First-principles data

According to DFT (r2SCAN), Mn diffusion along the coincidence interface of Cu(111) with Al-terminated α-Al2O3(0001) (matched at 13:4 surface cells, rotated by 13.9°, Al2O3 strained by -4.2% and -4.2%) (remark: this method missed its lab check; an idealized interface; the cell's two interfaces act on each other across the thin layer) has an energy change on segregation from the lowest-energy site in bulk Cu (negative if energetically favourable) of -1.10 eV.
At the DFT (r2SCAN) level, Cl diffusion along the Σ7 (111) twist grain boundary in fcc Cu (remark: this method missed its lab check) shows an energy change on segregation from the lowest-energy site in bulk Cu (negative if energetically favourable) of -0.60 eV.
According to r²SCAN+rVV10, H diffusion along the coincidence interface of Cu(111) with two sheets of graphene (matched at 12:13 surface cells, rotated by 16.1°, graphene strained by -1.5% and -1.5%) (remark: the same calculation in r2SCAN missed its lab check; an idealized interface) has an energy change on segregation from the lowest-energy site in bulk Cu (negative if energetically favourable) of -0.68 eV.
At the RPBE level, O diffusion along the coincidence interface of Cu(111) with O-terminated α-quartz SiO2(0001) (matched at 4:1 surface cells, rotated by 0°, SiO2 strained by 2.8% and 2.8%) (remark: the same calculation in r2SCAN missed its lab check; an idealized interface) shows an energy change on segregation from the lowest-energy site in bulk Cu (negative if energetically favourable) of -1.03 eV.